Calculated properties

DFT-PBEsol predicts that the point defect Sb_Te (next to 4 Hg) in ordered Cd0.2Hg0.8Te (I-4) (1 out of 15) (remark: doubtful) has a cell spin magnetic moment of 0.277 μ_B and a largest local magnetic moment (spin contribution) of 0.032 μ_B. PET-OMat-S (machine-learned potential) predicts that PtZn4Co4 (Cm) has a polycrystalline shear wave velocity of 2.127 km s⁻¹ and a Debye temperature from elastic constants of 305.0 K. DFT-r2SCAN gives an atomically thin sheet of ordered MoS0.5Se1.5 (remark: doubtful) an E_vac − E_VBM of 5.86 eV. DFT-PBEsol gives Pd5Ag3(110) surface (Fmmm) (11.4-Å-thick slab) a surface energy σ of 1.40 J m⁻². PBEsol0 predicts that a neutral F interstitial in KNa2P (Pmmn) (32-atom cell) (remark: doubtful: a hybrid seldom loses a moment, so this one has probably kept a false state from its start) has a calculated maximum gap around the Fermi energy of 0.788 eV, a calculated energy of the lowest unoccupied state relative to the highest occupied state of 0.000 eV, a cell spin magnetic moment of 0.000 μ_B and a largest local magnetic moment (spin contribution) of 0.193 μ_B. optB88-vdW predicts that HfS3 (P21/m) has a calculated maximum gap around the Fermi energy of 1.259 eV and a calculated energy of the lowest unoccupied state relative to the highest occupied state of 1.259 eV. In the lab, it shows an optical gap of 2.8 eV (ZrSe3 type, optical absorption). PET-OMat-S (machine-learned potential) gives Sn3Ge3Si5C (Cm) a cell volume per atom of 22.8 Å³ per atom. DFT-PBEsol predicts that the (100) surface of Hg4ZnS5 (I-4m2) (4.1 Å film) has an E_vac − E_VBM of 5.46 eV.